First-principles data

| Crystal | Space group | Case | Functional | Remark | Result |
|---|---|---|---|---|---|
| the gas-phase ion-pair formation e⁻ + SiMe(OEt)2 → Si(OEt)2⁺ + CH3⁻ + e⁻ | - | - | B2GP-PLYP-D3(BJ)//ωB97X-D3(BJ) | not checked against measurements | thermochemical reaction threshold ΔE(0 K) 9.94 eV |
| I abstraction from adsorbed cyclo[CH(SiI₃)CHCHCHCH] giving adsorbed cyclo[CH(SiI₂)CHCHCHCH] and adsorbed I on Si-terminated C54-TiSi₂(111) | - | - | harmonic transition-state theory on optB88-vdW//rev-vdW-DF2 | the same calculation in rev-vdW-DF2 missed its lab check on barriers; the barrier may be too low, as DFT didn't follow the whole path | log10 k_fwd (s⁻¹) at 200 °C 7.0; log10 k_fwd (s⁻¹) at 300 °C 8.3; log10 k_fwd (s⁻¹) at 400 °C 9.2; log10 of the reverse reaction rate per site in s⁻¹ at unit coverages and 300 °C -1.4; log10 of the probability of reaction per surface impingement from the gas at 300 °C -2.0 |
| strontium- and germanium-codoped wurtzite AlN, with 12.5% and 12.5% of cation sites occupied, respectively | - | 0 GPa, Al₃₆Sr₆Ge₆N₄₈ quasirandom supercell, single configuration, one polar domain | LDA | the same calculation in r2SCAN+rVV10 missed its lab check | piezoelectric strain constant d33 5.9 pm/V; piezoelectric strain constant d31 -2.6 pm/V; piezoelectric strain constant d15 -5.0 pm/V; thin-film piezoelectric coefficient d33,f along c, substrate-clamped 4.22 pm/V |
| gas-phase dissociation FeCp(SiH3)(CO)2⁺ → FeCp(SiH3)(CO)⁺ (rearranged) + CO | - | - | ωB97M-V//ωB97X-D3(BJ) | not checked against measurements; the double hybrid and the other functionals disagree; a ground state's spin is unsure | dissociation energy at 0 K 1.06 eV |
| gaseous InH2(hmds) | - | name: (bis(trimethylsilyl)amido)dihydridoindium | ωB97X-D3(BJ) | - | vibrational zero-point energy 6.580 eV |
| N on O's site in a stack of amorphous Al2O3 between Pt(111) electrodes | - | 1.1 Å from the electrode's outer plane at interface 1, at a site bonded to 2 Al + 1 Pt, 9.9×10¹³ per cm² | LAK | one site in one model; the defect moves or rebonds away from this site; includes a wider rearrangement of the stack; run without spin; not checked against measurements | E_form (EF = electrode Fermi level, μ referenced to molecular N₂ and O₂) 4.19 eV |
| ZrBi2 | Pnnm | r2SCAN structure, axes c < a < b | r²SCAN with spin–orbit coupling + Boltzmann transport with a constant mean free path | the same calculation in r2SCAN missed its lab check; without dispersion, so weakly bound layers or chains may lie too far apart; the mean Hall coefficient's sign depends on the scattering that is assumed; so anisotropic that a polycrystal's value can lie far from the mean | apparent Hall density at T = 295 K based on the magnitude of the average RH 0.448 ×10²² cm⁻³; μ_Hall/ℓ (T = 295 K, MFP ℓ in nm) 1.47 cm²/Vs |
| W(N(CH3)2) adsorbed on Si-terminated tetragonal WSi2(112) | - | - | RPBE//rev-vdW-DF2 | the same calculation in rev-vdW-DF2 missed its lab check | formation energy referenced to solid W and gas-phase CH₄, NH₃ and H₂ 2.02 eV |
| gaseous Cu(NH2)2Cl | - | - | r²SCAN-D4//ωB97X-D3(BJ) | spin-contaminated | ΔEST (triplet minus singlet) 19.2 kJ/mol |
| dissociation of AlHBr⁻ into AlH⁻ and Br in the gas phase | - | - | ωB97M-V//ωB97X-D3(BJ) | not checked against measurements | dissociation energy at 0 K 4.49 eV |
| α-Ga₂O₃ | - | interstitial boron atom (Bᵢ), Δμi = 0 for all elements, relative to the elemental phases | HSE | a lower state may be missing; not checked against measurements | defect formation energy at mid-gap -2.40 eV; lowest-formation-energy charge state at midgap 3 e; formation energy at the VBM for charge state +3 -9.36 eV; formation energy at the VBM for charge state +1 -0.60 eV |
| clean Cu(111) surface | - | gain peak (mostly the C-C stretch of CH bonded to two C) in the infrared difference spectrum (after less before, reacting groups only, field normal to the surface, 20 cm-1 line width) of the step aniline → NHPh* + H* (aniline dissociates at a bond to H), simulation cell of 0.9 nm² | r²SCAN+rVV10 | such values missed their lab check in r2SCAN+rVV10; the product may have lower forms | harmonic normal-mode frequency 1597 1/cm |